Computed values

Q: What does r2SCAN+rVV10 give for a free-standing HfO2 slab (parent phase: polar orthorhombic Pca21, orientation: (011), cation layers: 10) (polar axis along c, clean surfaces) (remark: not checked against measurements; it may have no barrier to the lower form; only metastable)?
A: The ⟨q_Bader⟩ of cations in cation layer 1 (numbered from the surface that P points to) is 2.58 e, the ⟨q_Bader⟩ of cations in cation layer 2 (numbered from the surface that P points to) is 2.65 e, the ⟨q_Bader⟩ of cations in cation layer 3 (numbered from the surface that P points to) is 2.65 e, the ⟨q_Bader⟩ of cations in cation layer 4 (numbered from the surface that P points to) is 2.66 e, the ⟨q_Bader⟩ of cations in cation layer 5 (numbered from the surface that P points to) is 2.66 e and the ⟨q_Bader⟩ of cations in cation layer 6 (numbered from the surface that P points to) is 2.66 e.

Q: What does RPBE on rescaled r2SCAN geometries give for a free-standing (111) slab, 1.24 nm thick, of Cu (Fm-3m) (6-atomic-layer slab, ordered F adsorption on the top side at a coverage of 9 × 10¹⁴ atoms/cm², conduction along [1-21] at 300 K) (remark: not checked against measurements)?
A: The ballistic conductance per unit width for a Fermi level shift of -0.2 eV is 14.6 G₀/nm, the ballistic conductance per unit width for a Fermi level shift of -0.1 eV is 14.9 G₀/nm, the ballistic conductance per unit width for a Fermi level shift of +0.1 eV is 15.2 G₀/nm and the ballistic conductance per unit width for a Fermi level shift of +0.2 eV is 15.4 G₀/nm.

Q: What does r2SCAN + dilute-defect thermodynamics give for Pd2Si (P-62m) (Pd-rich by 0.2 at.%) (remark: this method missed its lab check on diffusion in compounds; the crystal distorts easily, so it may depend on the cell)?
A: The E_a,eff for V_Pd-mediated diffusion along [001] at 300 °C (formation + migration) is 2.21 eV, the E_a,eff for V_Si-mediated diffusion along [001] at 300 °C (formation + migration) is 0.43 eV, the effective activation energy of Pd interstitial diffusion along the c axis at 300 °C (formation + migration) is 1.55 eV and the effective activation energy of Si interstitial diffusion along the c axis at 300 °C (formation + migration) is 1.56 eV.

Q: What does r2SCAN+rVV10 give for the reaction Ru(chd)(CO)3 → Ru(chd)(CO)2* + CO (Ru(chd)(CO)3 = tricarbonyl(1,3-cyclohexadiene)ruthenium) on SiOCH, modeled as methylated amorphous SiO2 with 2.8 Si-CH3 and 1.4 OH per nm² (in-plane cell area 1.45 nm²) (remark: one patch of a glass that a learned potential made; the slab may have a lower form)?
A: The Ru–O separation at the saddle point for the bond that forms is 2.67 Å, the Ru–C separation at the saddle point for the bond that breaks is 2.53 Å, the lower bound for the imaginary normal-mode frequency of the first-order saddle point is 86 1/cm and the zero-point correction to the TS energy referenced to the separated reactants is -0.02 eV.

Task: estimate the PBE0-D3(BJ)//ωB97X-D3(BJ) result for the gas-phase oxidative addition Rh(MeCp) + Si2H6 → Rh(MeCp)(SiH3)2 (remark: the same calculation in ωB97M-V missed its lab check on activation energies).
Answer: relative enthalpy of the triplet transition state for step 2 of 2 at 298 K (separated reactants = 0) -153.5 kJ/mol

Q: What does r2SCAN ΔSCF give for an In atom (with a share of the trapped electrons; neighbours O at 2.10, 2.12 and 2.15 Å; nearest metal Zn at 2.91 Å; 3.0 Å from the defect) at interstitial H (charge -1; as a hydroxyl; nearest metals In at 2.5 Å, In at 2.6 Å, Zn at 2.6 Å, Zn at 2.7 Å and In at 2.9 Å) in amorphous In-Ga-Zn oxide (In:Ga:Zn = 5:1:6) (remark: not checked against measurements; a learned potential made the glass; it may ionize in a larger cell; metals trap two of the electrons, and in HSE06 such forms are almost never as stable as charge +1; includes a lasting rearrangement of the glass; without the cell's charged background, about 0.2 eV higher per unit of positive charge)?
A: The In 3d XPS binding energy shift vs. the mean over In atoms in the defect-free film is -0.33 eV.

Q: What does transition-state theory on r2SCAN+rVV10 give for the reaction [C6H6N]* + Ru(PhEt)(Et-chd) → [C6H6N]Ru(PhEt)* + Et-chd (Ru(PhEt)(Et-chd) = (1-ethyl-1,4-cyclohexadiene)(ethylbenzene)ruthenium) at a full inhibitor layer of aniline (bound by aniline → C6H6N* + ½ H2; 4.5 per nm²), less one molecule per cell, on TiN(100) (clean surface) (1.78 nm² slab cell, gas phase at 10 Pa) (remark: not checked against measurements; from a constrained structure, not a true saddle; its electronic state is in doubt; with estimated vibrations)?
A: The k_B T² d ln k/dT for the reaction from the adsorbed state at 250 °C is 2.30 eV, the log₁₀ of the Arrhenius prefactor for the surface reaction starting from the adsorbed state, in s⁻¹, at 250 °C is 13.9 and the log10 k_fwd (k_fwd in s⁻¹, adsorbed reactant) at 250 °C is -8.3.

Task: estimate the rev-vdW-DF2 result for an adlayer of Cp on Ni-terminated δ-Ni2Si(100) (axes b < a < c) (slab cell with a surface area of 1.57 nm²) (remark: at best metastable in rev-vdW-DF2; a forced packing, past saturation).
Answer: work function Φ at 5.1 nm⁻² 4.56 eV and mean Bader charge per adsorbate at 5.1 per nm² -0.35 e